1. ZrTe<sub>4</sub> (P4/mcc), (110) slab: DFT (r2SCAN) γ<sub>surf</sub> 0.1 J/m2
2. HfTaC<sub>2</sub> (I4<sub>1</sub>/amd): DFT (r2SCAN) formation energy from the elements -0.9 eV/atom
3. diiron silicide (P-3m1): DFT (r2SCAN) atomic volume 11 Å³/atom
4. AgMn<sub>2</sub>(PO<sub>4</sub>)<sub>2</sub> (P-1): r²SCAN+U formation energy from the elements -2.2 eV/atom
5. Cu13Al3 (Amm2): DFT (r2SCAN) shear modulus of elasticity 48 GPa, tensile modulus 130 GPa
6. chalcopyrite cadmium silicon diarsenide (I-42d): strained cells' levels (r²SCAN, without spin-orbit coupling) conduction-band deformation potential 7.9 eV
7. La<sub>4</sub>Ir<sub>6</sub>O<sub>19</sub> (I23): DFT (r2SCAN) formation energy from the elements -1.9 eV/atom
8. Sb<sub>10</sub>S<sub>3</sub> (R-3m): DFT (r2SCAN) daylight transmittance at a film thickness of 10 nm 12 %, localised surface plasmon Q factor (−ε<sub>1</sub>/ε<sub>2</sub>) for 633 nm light 0.00, reflectivity R(λ = 633 nm) 59 %, 633 nm reflectivity contrast between light polarizations 7 points, mean interband contribution to Im ε between 800 and 2500 nm 21.9, spectrally averaged (700–1350 nm) volume-normalised absorption of a small nanosphere in water 2.5 μm² per μm³